Calculated properties

We ran DFT (PBEsol) on Ba$_{2}$CuGa$_{3}$Ge$_{4}$ [P$\bar{4}$m2] and found that its bulk modulus is 61 GPa.
When a Mo$_{\mathrm{Zr}}$ center (next to 2 In and 10 Zr) in Zr$_{5}$In [P$\bar{6}$2m] (1 in 30) is calculated with r2SCAN+SOC, the density of states within about 0.4 eV of the Fermi level is 0.933 states/eV per atom.
We ran DFT (PBEsol) on Pb$_{2}$UCoO$_{6}$ [Fm$\bar{3}$m] and found that its density is 9.921 g/cm³.
We ran DFT-LDA on a neutral S$_{\mathrm{Te}}$ center (next to 2 Mo and 1 W) in a sheet of WMoS$_{2}$Te$_{2}$ (36-atom cell, from the pure elements) (remark: doubtful: it includes the strain energy of another functional's geometry) and found that its formation energy is -1.89 eV.